Simulation summary

crystal, space group, system, experiment, theory, remark, net magnetic moment μ [μB per atom]
Co3 Pd1 Pt3 Zn1, P4mm, -, -, PBEsol, -, 0.8
Ruddlesden–Popper Ca3Mn2O7, Cmc21, -, -, PBE+U, -, 0.5
Cu2PtNi, R3m, -, -, PBEsol, doubtful, 0.1
Co1 Pd3, P-6m2, pressurized to 2 GPa, Co1 Pd3 (phase not stated) at ambient pressure: saturation moment per atom = 0.84 μB, PBE, -, 0.7